DFT results

LaAu6Si2 (P4/mmm), In(Si), 1 in 8 by vdW-DF-C09 (remark: doubtful: it includes the strain energy of another functional's geometry) -> substitution energy 1.03 eV
Hf3Zr3In (P63/m), Sc substituting for Zr, 1 in 12 by HSE06 -> density of states within about 0.4 eV of the Fermi level 0.699 states/eV per atom